Computed values

transition-state theory on rev-vdW-DF2//r²SCAN+rVV10 (no better than guessing on published processes) run on bare W(110) versus amorphous Si3N4 with 4.3 NH2 and 4.3 NH per nm², initial uptake of tetrakis(dimethylamido)hafnium after the inhibitor thiophene (100 Pa; a layer with a one-molecule gap in each cell wherever it stays), precursor at 10 Pa (remark: this method missed its lab check on sticking probabilities; first steps on ideal surfaces, not a film's selectivity; one patch of a glass that a learned potential made; the slab has a lower form; this approach missed its lab check on selectivity; uptake on W(110) is rough) finished: log10 of the uptake rate on W(110) over that on Si3N4 (150 °C) = -2.6, log10 of the uptake rate on W(110) over that on Si3N4 (250 °C) = -2.1, log10 of the uptake rate on W(110) over that on Si3N4 (350 °C) = -1.8